1. nitrogen-on-oxygen substitutional defect in amorphous indium-gallium-zinc oxide (In:Ga:Zn molar ratio of 2:3:1), at an O site originally bonded to Ga at 1.86 Å, Ga at 2.06 Å, In at 2.20 Å, In at 2.23 Å: hybrid DFT (HSE06) (remark: a learned potential made the glass; not checked against measurements, and a related check on crystals missed; one site in one model) reaction energy of filling the O vacancy (negative if favourable) (from ½N2, charge 0 when empty and -1 when filled, Fermi level at the conduction band minimum) -0.81 eV, reaction energy of filling the O vacancy (negative if favourable) (from ½N2, charge +2 when empty and -1 when filled, Fermi level at the conduction band minimum) -1.23 eV
2. one F atom replacing one O atom in amorphous In-Ga oxide (In:Ga atomic ratio 1:1), at an O site originally bonded to In at 2.05 Å, In at 2.06 Å, In at 2.09 Å: DFT (r2SCAN) (remark: a learned potential made the glass; not checked against measurements; one site in one model) reaction energy of filling the O vacancy (negative if favourable) (from ½F2, charge 0 when empty and +1 when filled, Fermi level at the conduction band minimum) -4.26 eV, reaction energy of filling the O vacancy (negative if favourable) (from ½F2, charge +2 when empty and +1 when filled, Fermi level at the conduction band minimum) -4.91 eV
3. one F atom replacing one O atom in amorphous Ga-Zn oxide (Ga:Zn atomic ratio 1:2), at an O site originally bonded to Ga at 1.85 Å, Zn at 1.97 Å, Zn at 2.02 Å, Zn at 2.12 Å: DD-PBE0 (remark: a learned potential made the glass; not checked against measurements; one site in one model) reaction energy of filling the O vacancy (negative if favourable) (from ½F2, charge 0 when empty and +1 when filled, Fermi level at the conduction band minimum) -3.91 eV, reaction energy of filling the O vacancy (negative if favourable) (from ½F2, charge +2 when empty and +1 when filled, Fermi level at the conduction band minimum) -5.58 eV
4. Cl on O's site in amorphous In-Ga-Zn oxide (In:Ga:Zn = 1:3:2), at an O site originally bonded to Ga at 1.82 Å, Zn at 1.99 Å, Zn at 2.00 Å, Zn at 2.02 Å: hybrid DFT (HSE06) (remark: a learned potential made the glass; not checked against measurements; one site in one model) reaction energy of filling the O vacancy (negative if favourable) (from ½Cl2, charge 0 when empty and +1 when filled, Fermi level at the conduction band minimum) -1.09 eV, reaction energy of filling the O vacancy (negative if favourable) (from ½Cl2, charge +2 when empty and +1 when filled, Fermi level at the conduction band minimum) -1.47 eV